NaGeBiTe3 in P3m1
functional: rVV10
hole effective mass (harmonic mean over directions): 0.436 mₑ

HgGa2Se2 in C2/m
functional: TM
hole effective mass (harmonic mean over directions): 0.282 mₑ